Computed values

## amorphous indium-gallium oxide (1:1 In:Ga), O atom (of those within 4 Å) whose 1s level changes most at interstitial H (charge -1)
r2SCAN ΔSCF results
remark: not checked against measurements; a learned potential made the glass; without the cell's charged background, about 0.2 eV higher per unit of positive charge; some sites include a lasting rearrangement of the glass; most sites probably have a lower form
O 1s core-level shift (CLS) from the mean O 1s binding energy of the defect-free film, averaged over the 5 sites with 3 In and 1 Ga nearest neighbours: -0.38 eV
O 1s core-level shift (CLS) from the mean O 1s binding energy of the defect-free film, averaged over the 11 sites with 1 In and 2 Ga nearest neighbours: -0.21 eV

## wurtzite beryllium oxide in P6_3mc, B_Be defect, charge -1, atom: O with 1 B at 1.53 Å and 3 Be at 1.62 to 1.81 Å, 1.5 Å from the defect
PBEsol ΔSCF on r2SCAN geometries results
remark: such values missed their lab check
binding-energy shift of the O 1s photoemission peak from its position in the defect-free material: -0.57 eV

## silanol-terminated SiO2 (α-cristobalite, (101) face) with 4.9 single ≡Si–OH sites per nm², O atom (in C4H13N2OSi; bonded to H and Si; accepting an H bond from O, donating an H bond to O) of the adsorbed product of the step O-SiH(NMe2)2* + H2O2 → O-Si(NMe2)2(OH)* + H2O (earlier: SiH(NMe2)3 binds at O-H and loses NMe2 as HNMe2), surface coverage 0.61 nm⁻²
r2SCAN ΔSCF on r2SCAN+rVV10 geometries results
remark: not checked against measurements; the product may have lower forms
shift in oxygen 1s binding energy from that of oxygen bonded to hydrogen and oxygen in H2O2 vapor: -2.34 eV
O 1s CLS, initial-state component, relative to O bonded to H and O in H2O2(g): -0.78 eV
final-state (screening) part of the O 1s shift relative to O bonded to H and O in gaseous H2O2: -1.56 eV

## amorphous oxide with a metal composition of In:Ga:Zn = 1:1:4, O atom (neighbours Zn at 1.96 Å (which has 4 O), In at 2.09 Å (4 O), In at 2.12 Å (4 O), Zn at 2.45 Å (4 O); 2.56 Å from the defect) at an O vacancy holding one H (charge +1; as H on metal; the missing O was bonded to 1 In, 1 Ga and 2 Zn; nearest metals Ga at 1.8 Å, Zn at 2.0 Å, In at 2.5 Å, Zn at 2.6 Å and Ga at 3.2 Å)
HSE06 ΔSCF on r2SCAN geometries results
remark: not checked against measurements; a learned potential made the glass; without the cell's charged background, about 0.2 eV higher per unit of positive charge
XPS chemical shift ΔEb of the O 1s level relative to its mean in the defect-free film: 1.03 eV

## hydroxyl-terminated hexagonal La2O3(0001) with a surface OH density of 10.0 nm⁻², O atom (in C4H13N2OTi; bonded to H and Ti; accepting an H bond from O) of the adsorbed product of the step O-Ti(NMe2)3* + H2O → O-Ti(NMe2)2(OH)* + HNMe2 (earlier: Ti(NMe2)4 binds at O-H and loses NMe2 as HNMe2), surface coverage 0.83 nm⁻²
r2SCAN ΔSCF on r2SCAN+rVV10 geometries results
remark: not checked against measurements; one of several forms of this termination; the surface is metastable, as it has a lower form; the product may have lower forms; a little less sure, as it converged slowly
O 1s core-level shift with respect to O bound to 2 H atoms in gaseous H2O: -4.99 eV
O 1s final-state shift (screening part only) vs. O bonded to 2 H in H2O(g): -3.28 eV

## amorphous oxide with a metal composition of In:Ga:Zn = 1:1:2, O atom (of a hydroxyl; neighbours In at 2.18 Å (which has 6 O), In at 2.19 Å (6 O); H at 0.967 Å; 0.97 Å from the defect) at an O vacancy holding two H (charge +2; as one H on metal and a hydroxyl; the missing O was bonded to 1 Ga and 2 Zn; nearest metals Ga at 1.9 Å, Zn at 2.0 Å, Zn at 2.5 Å, Ga at 3.3 Å and Zn at 3.4 Å)
LAK ΔSCF on r2SCAN geometries results
remark: a learned potential made the glass; without the cell's charged background, about 0.2 eV higher per unit of positive charge
XPS chemical shift ΔEb of the O 1s level relative to its mean in the defect-free film: 1.30 eV

## bare m-HfO2(-111) surface, O atom (in C4H9O; bonded to C, and to Hf of the surface) of reacted tBuOH (split into C4H9O (on Hf) and H (on O)), surface coverage 0.76 nm⁻²
HSE06 ΔSCF on r2SCAN+rVV10 geometries results
remark: not checked against measurements; other products may be lower
core-level O 1s binding-energy shift (relative to O bonded to H and C in gaseous tBuOH): -2.74 eV

## HfO2/SiO2 on a (110)-oriented silicon substrate, O atom (bonded to 3 Hf at 2.02 to 2.28 Å; 5.2 Å from the defect's centre; 3.2 Å into the amorphous HfO2 from the SiO2/HfO2 interface nearest the channel's lower face) at interstitial H (charge +1; 5.2 Å into the amorphous HfO2 from the SiO2/HfO2 interface nearest the channel's lower face) in a stack
r2SCAN ΔSCF on HSE06 geometries results
remark: atoms' shifts narrowly missed their lab check; one small model of the interface; includes a wider rearrangement of the stack; a final state kept from drawing electrons into an empty level; includes this model's interface dipole
O 1s core-level shift (CLS) referenced to the mean binding energy within the a-SiO2 on the channel's upper side in the absence of the defect: -1.31 eV

## SiO2 layer on the (001) surface of silicon, O atom (bonded to 2 Si at 1.62 Å with an angle of 128°; 3.6 Å from the defect's centre; 2.8 Å into the amorphous SiO2 from the interface) at a Si dangling bond (backed by three Si, a model of the Pb1 centre) with Al in place of the Si (charge 0; 0.8 Å into the Si from the interface) in a stack
HSE06 ΔSCF results
remark: atoms' shifts narrowly missed their lab check; one small model of the interface
change in the same atom's O 1s binding energy on introducing the defect: 0.09 eV

## amorphous indium-zinc oxide (5:1 In:Zn), O atom (of a hydroxyl; neighbours In at 2.18 Å (which has 6 O), In at 2.19 Å (5 O), In at 2.32 Å (6 O); H at 0.983 Å; 0.98 Å from the defect) at interstitial H (charge +1; as a hydroxyl; nearest metals Zn at 2.3 Å, In at 2.4 Å, In at 2.4 Å, In at 2.6 Å and In at 3.7 Å)
r2SCAN ΔSCF results
remark: a learned potential made the glass; without the cell's charged background, about 0.2 eV higher per unit of positive charge
XPS chemical shift ΔEb of the O 1s level relative to its mean in the defect-free film: 1.61 eV

## amorphous oxide with a metal composition of In:Ga:Zn = 2:3:1, O atom (of a hydroxyl; neighbours In at 2.11 Å (which has 5 O), In at 2.46 Å (6 O), In at 2.51 Å (5 O); H at 0.977 Å; 0.98 Å from the defect) at interstitial H (charge -1; as a hydroxyl; nearest metals In at 2.6 Å, Ga at 2.8 Å, In at 2.9 Å, Ga at 3.0 Å and In at 3.1 Å)
r2SCAN ΔSCF results
remark: a learned potential made the glass; metals trap two of the electrons, and in HSE06 such forms are almost never as stable as charge +1; includes a lasting rearrangement of the glass; without the cell's charged background, about 0.2 eV higher per unit of positive charge
XPS chemical shift ΔEb of the O 1s level relative to its mean in the defect-free film: 1.19 eV

## amorphous gallium-zinc oxide (1:1 Ga:Zn), O atom (neighbours Ga at 1.86 Å (which has 4 O), Ga at 1.88 Å (4 O), Ga at 1.99 Å (5 O)), defect-free, melt-quenched sample 6
r2SCAN ΔSCF results
remark: not checked against measurements; a learned potential made the glass
XPS chemical shift ΔEb of the O 1s level relative to its mean in the defect-free film: 0.26 eV